{"formula": "PrCrO3", "sg": "Pnma", "case": "at 600 K", "xc": "r2SCAN+U", "phonon frequency below which 50% of the heat is carried [cm⁻¹]": 59, "phonon frequency below which 90% of the heat is carried [cm⁻¹]": 272}
{"formula": "monoclinic TeSe2O6", "sg": "#14", "case": "electrons as charge carriers", "xc": "HSE06 + SOC", "thermoelectric power at 900 K and a carrier density of 1e+18 cm⁻³ [μV/K]": -637, "thermoelectric power at 900 K and a carrier density of 1e+19 cm⁻³ [μV/K]": -440, "thermoelectric power at 900 K and a carrier density of 1e+20 cm⁻³ [μV/K]": -258, "thermoelectric power at 900 K and a carrier density of 1e+21 cm⁻³ [μV/K]": -120}